Task: estimate the transition-state theory on r2SCAN+rVV10 result for the etch step (*Si)2SiF2 + Br2(g) → (*Si)SiBrF2 + *SiBr (Br2 breaking the Si-Si back bond; once the site has reacted with 1 F2) on Si(100)-(2×1), with one F on each dimer atom (1.18 nm² cell) (remark: this method missed its lab check on barriers; a lower path may exist).
Answer: common logarithm of the rate in s⁻¹ per empty site for crossing the barrier from the gas at 1 Torr and 25 °C -5.1, common logarithm of the rate in s⁻¹ per empty site for crossing the barrier from the gas at 1 Torr and 250 °C -2.1, common logarithm of the rate in s⁻¹ per empty site for crossing the barrier from the gas at 1 Torr and 600 °C -0.4, log₁₀[k(25 °C)/s⁻¹] for reaction from the adsorbed complex 1.4, log₁₀[k(250 °C)/s⁻¹] for reaction from the adsorbed complex 5.9 and log₁₀[k(600 °C)/s⁻¹] for reaction from the adsorbed complex 8.4

Q: What does transition-state theory on HSE06-D3(BJ)//r2SCAN+rVV10 give for the reaction In-O-H* + SiCl4 → In-O-SiCl3* + HCl (next cycle's ligand exchange; following O-H* + InMe3 → O-InMe2* + CH4 and then O-InMe2* + H2O → O-InMe(OH)* + CH4 and then O-InMe(OH)* + H2O → O-In(OH)2* + CH4; the grafted In is bonded to one O and one OH of the surface) on hydroxylated α-cristobalite SiO$_{2}$(101) (single silanols, 4.9 OH/nm²) (calculated in a cell of 1.63 square nanometers) (remark: r2SCAN+rVV10 missed its lab check on barriers; a lower path may exist; other bonds change too; the starting surface has a lower form)?
A: The log_10 r for barrier crossing from the gas phase (r in s⁻¹ per unoccupied site, p = 1 Torr, T = 100 °C) is 1.9, the log_10 r for barrier crossing from the gas phase (r in s⁻¹ per unoccupied site, p = 1 Torr, T = 200 °C) is 1.7, the log_10 r for barrier crossing from the gas phase (r in s⁻¹ per unoccupied site, p = 1 Torr, T = 300 °C) is 1.5, the log_10 r for barrier crossing from the gas phase (r in s⁻¹ per unoccupied site, p = 1 Torr, T = 400 °C) is 1.5, the log₁₀(k / s⁻¹), barrier crossed from an intermediate, 100 °C is -2.6 and the log₁₀(k / s⁻¹), barrier crossed from an intermediate, 200 °C is 0.5.